[rVV10] orthorhombic SnZnS2 (space group Pmc21, orthorhombic): bulk modulus = 23 GPa